DFT-r2SCAN run on Fe-Pd compound Fe4Pd5 [No. 139] finished: D_calc = 9.99 g/cc, energy above the lowest-energy combination of other phases = 41 meV per atom, energy of cohesion = 4.44 eV per atom, DOS at EF = 0.86 per eV per atom
DFT-r2SCAN run on chalcopyrite copper indium telluride finished: bulk elastic modulus = 49 GPa; vs measured: bulk modulus = 36 GPa (chalcopyrite)
r2SCAN+rVV10 run on Sr2CdP2 [Cmc21] finished: BTE-calculated LTC along the a axis at 300 K using r2SCAN = 3.80 W m-1 K-1, b-axis κl at T = 300 K obtained by solving the BTE with the r²SCAN functional = 1.96 W m-1 K-1, phonon thermal conductivity along the c axis at 300 K from r2SCAN Boltzmann transport calculations = 2.58 W m-1 K-1, κ-weighted median phonon MFP (r2SCAN, BTE, 300 K) = 39.1 nm, r2SCAN-BTE orientationally averaged lattice thermal conductivity at 300 K in the isotopically pure limit = 2.80 W m-1 K-1, τ_4ph⁻¹/τ_tot⁻¹ for heat-carrying modes (r2SCAN-BTE, T = 300 K) = 5.6 %
DFT-r2SCAN run on Zr3Sb (zirconium antimonide) [No. 82] finished: bulk elastic modulus = 110 GPa
r2SCANh run on LuZnGaO4 [R3m] finished: electronic part of the relative permittivity (εel) = 3.73, frequency of the lowest-lying optic mode at the zone centre = 87 1/cm, max. Gamma-point phonon frequency (incl. LO/TO splitting) = 705 1/cm
DFT-r2SCAN run on changchengite (BiIrS) finished: BTE-calculated LTC along the a axis at 300 K using r2SCAN = 16.03 W m-1 K-1, b-axis κl at T = 300 K obtained by solving the BTE with the r²SCAN functional = 16.03 W m-1 K-1, phonon thermal conductivity along the c axis at 300 K from r2SCAN Boltzmann transport calculations = 16.03 W m-1 K-1, κ-weighted median phonon MFP (r2SCAN, BTE, 300 K) = 154.5 nm, r2SCAN-BTE orientationally averaged lattice thermal conductivity at 300 K in the isotopically pure limit = 16.14 W m-1 K-1, τ_4ph⁻¹/τ_tot⁻¹ for heat-carrying modes (r2SCAN-BTE, T = 300 K) = 5.4 %
r2SCAN, for the best-conducting or the mean polarisation run on TaNiGe [Pnma] (remark: above a zero of ε1 at 1.23 eV that is too damped to count) finished: ħω_p of the lowest plasmon (most conductive polarisation or polarisation average) = 20.81 eV
r2SCAN+rVV10 run on Sc2OI3 [C2/m] finished: bulk elastic modulus = 21 GPa